Calculated properties

| Crystal | Symmetry | Theory | Volume per atom [A^3/atom] |
|---|---|---|---|
| GeSb2Se2Te2 | Cm | optB88-vdW | 30.2 |
| Pt2GeSi | Pmc21 | MACE-MPA-0 (machine-learned potential) | 16.0 |